Simulation summary

Task: estimate the PBE0 result for N_O-Sn_Hf in baddeleyite-type hafnium(IV) oxide (remark: the host may rearrange around N_O–Sn_Hf(+5); N_O(+5) may not be converged).
Answer: Eb (positive if bound) for (N_O–Sn_Hf)^{5+} from N_O^{5+} + Sn_Hf^{0} -0.03 eV